crystal, space group, system, method, remark, result
SmTl, "Pm-3m, No. 221", "V_Tl^{0} center, 32-atom cell", PBEsol, doubtful, total spin moment per cell 95.6 μB
ScAl2N3, "I-4m2, No. 119", "Si_Al center, 1 in 10", PBEsol, doubtful, total spin moment per cell 0.373 μB; highest spin moment of any atom 0.021 μB
Fe2P2O7 (ferrous pyrophosphate), "P21/c, No. 14", "O_i^{0} center, 44-atom cell", r2SCAN, -, total spin moment per cell 34 μB; highest spin moment of any atom 3.881 μB
orthorhombic beryllium silicon nitride, "Pna21, No. 33", "Ga_Be center, 1 in 8", SCAN+rVV10, -, total spin moment per cell 0.999 μB; highest spin moment of any atom 0.115 μB
Cd6S5Se, "P1, No. 1", "P_S center (site 5 of 5), 1 in 10", LDA, doubtful, total spin moment per cell 0.149 μB; highest spin moment of any atom 0.073 μB
Zn2InPN4, "Pmn21, No. 31", "Zr_In center, 1 in 4", r2SCAN+D3(BJ)-ATM, "doubtful: the moment doesn't fit the electron count, so bands are partly filled on this k-mesh", total spin moment per cell 0.689 μB; highest spin moment of any atom 0.287 μB
beta-Si3N4, P63/m, "Sb substituting for Si, 1 in 12", LDA, doubtful, total spin moment per cell 0.500 μB; highest spin moment of any atom 0.142 μB
YInSe3, "R3c, No. 161", "V_Y^{0} center, 30-atom cell", MVS, -, total spin moment per cell 1 μB; highest spin moment of any atom 0.328 μB
ZnTeMoO6, "P21212, No. 18", "Mo-site vanadium, 1 in 4", rVV10, doubtful: the cell isn't fully relaxed, total spin moment per cell 1 μB; highest spin moment of any atom 0.122 μB
Li2TeI6, -, "Li_Te^{0} center in a sheet, 63-atom cell", HSE06, -, total spin moment per cell 3 μB; highest spin moment of any atom 0.376 μB
LiCoSO4F, "P-1, No. 2", "Fe_Co center (site 1 of 2), 1 in 4", PBEsol, -, total spin moment per cell 13 μB; highest spin moment of any atom 3.598 μB
HfVBr6, "P-31m, No. 162", "Li_i^{0} center, 24-atom cell", r2SCAN, -, total spin moment per cell 7.998 μB; highest spin moment of any atom 2.478 μB
Rb2KNbO4, "I-42m, No. 121", "Ca_K center, 1 in 4", r2SCAN, "doubtful: the moment doesn't fit the electron count, so bands are partly filled on this k-mesh", total spin moment per cell 0.778 μB; highest spin moment of any atom 0.074 μB
LaFeAl2O6, "R3, No. 146", "F_O center (site 1 of 2), 16.7% F", PBEsol, not the ground state, total spin moment per cell 4 μB; highest spin moment of any atom 3.326 μB
ordered Mg0.25Cd0.5Zn0.25Se, "P-42m, No. 111", "V_Zn^{0} center, 32-atom cell", DSH, doubtful, total spin moment per cell 0.250 μB; highest spin moment of any atom 0.039 μB
ordered Hf0.8Zr0.2S0.2Se1.8, "P3m1, No. 156", "H_i^{0} center, 45-atom cell", PBEsol, doubtful, total spin moment per cell 0.000 μB; highest spin moment of any atom 0.000 μB